Simulation summary

According to the study of doping limits (r2SCAN, against HSE06's band edges), GaHSe2 (Cc, no. 9) has a p-type doping limit above the valence-band top of 0.60 eV, a n-type doping limit below the conduction-band bottom of 1.54 eV and a lower doping limit of 0.60 eV.
According to hybrid DFT (HSE06), GeSiTe3 (P-31m, no. 162) has a calculated band gap of 0.00 eV.
At the DFT (r2SCAN) level, Na2ScHf2As3S2 (I4/mmm) (face: (0 0 1)) shows a mean surface energy of the equilibrium shape of 0.36 J/m², a share of the equilibrium shape on its main form of face of 54 %, a flatness of the equilibrium shape of 2.57, an elongation of the equilibrium shape of 1, a sphericity of the equilibrium shape of 0.75 and a formation energy of a 5 nm particle of -1.275 eV per atom.
At the r2SCANh level, As9GdSSb2Sn5Zn6 (P1, no. 1) shows a volume of 26.4 Å³/atom.
At the DFT (r2SCAN) level, Ba2(O2)3 (C2/m) (remark: the magnetic order is undecided) shows a largest atomic moment of 0.35 μB, a magnetisation of 0.18 T, a size of the spin polarisation at Fermi level of 100 % and a lead of parallel spins over the best other order of 1 meV per magnetic atom.
According to r2SCAN+rVV10, TlScS2 (R-3m) has a bulk modulus of 59 GPa.
At the r2SCAN+rVV10 level, the (210) surface of TlPaO3 (Pm-3m) shows a surface energy of 1.16 J/m2.
At the r2SCAN+rVV10 level, Al3As4K6Na3Sb2 (Ibam, no. 72) shows a formation energy of -0.68 eV/atom.
According to the RPA on the rivals' mixture (on r2SCAN's orbitals), C2O6Pb (P21/c, no. 14) has an energy above the rivals' mixture by the RPA of 132 meV per atom.
According to DFT (r2SCAN), Cd7Pt3 (Imm2, no. 44) has a formation energy of -0.30 eV/atom.
At the hybrid DFT (HSE06) level, Ca11O12Pb (P-3m1, no. 164) shows a volume of 14.2 Å³/atom.
At the RPBE level, the (001) surface of SrLa4O7 (C2/m) shows an adsorption energy of H by RPBE of 1.07 eV.
According to r2SCAN+U, Ni27O30Os2 (P-1, no. 2) has a volume of 9.4 Å³/atom.
At the DFT-PBEsol level, La7O32SiTa7Th (P1, no. 1) shows a volume of 13.1 Å³/atom.
According to r2SCAN+rVV10, the (0001) surface of Cs4Zr5O12 (P63/mmc) has a surface energy of 0.39 J/m2.
According to DFT (r2SCAN), HfN9Zn3Zr5 (Cm, no. 8) has a formation energy of -1.36 eV/atom.
According to DFT (r2SCAN), C6Cl4Sb2Ta3Ti6 (C2/m, no. 12) has a formation energy of -1.01 eV/atom.
According to DFT (r2SCAN), Co5Eu (Pnma, no. 62) has a shear modulus of 41 GPa and a Young's modulus of 110 GPa.
At the r2SCAN+U level, CuIn11O48W12 (C2/m, no. 12) shows a calculated band gap of 0.93 eV.
According to r2SCAN+U, Ca4Ni3FeO8 (R-3m) has a density of 4.78 g/cm³.
According to r2SCAN+rVV10, the (001) surface of InGa2Te3 (C2/m) has a surface energy of 0.09 J/m2.
According to r2SCAN, against HSE06's band edges, the Si_P defect in CaGaN4PSr (I-4, no. 82) has a defect's acceptor level, above the valence-band top of 0.73 eV and a defect's deepest level, from the nearer band edge of 0.73 eV.
According to DFT (r2SCAN), Sr3Ca3RhPd2 (Pnma) has a net magnetic moment of 0.00 μB/atom.
According to r2SCAN+rVV10, the (100) surface of SrLa5W2O12Cl5 (P-1) has an ionization energy of 6.84 eV.
At the DFT (r2SCAN) level, Al3GaH24Mg4Na4 (P-31c, no. 163) shows a net magnetic moment of 0.00 μB/atom.
At the hybrid DFT (HSE06) level, WMoO6 (R3m) shows a volume of 14.0 Å³/atom.
According to DFT (r2SCAN), N14Nb11 (P31, no. 144) has a net magnetic moment of 0.00 μB/atom.
According to DFT (r2SCAN), LaHfN2 (P63/mmc) has a shear modulus of 88 GPa and a Young's modulus of 227 GPa.
At the r2SCAN+rVV10 level, SeTe (P3121, no. 152) shows a volume of 30.3 Å³/atom.
At the DFT (r2SCAN) level, AlOsTi2 (Fm-3m, no. 225) shows a formation energy of -0.51 eV/atom.
According to the study of doping limits (r2SCAN+rVV10, against HSE06's band edges), LiS2Sb (Pnma, no. 62) has a n-type doping limit below the conduction-band bottom of 0.52 eV.
According to hybrid DFT (HSE06), GdHg8PS7Se8Zn7 (R3m, no. 160) has a calculated band gap of 0.74 eV.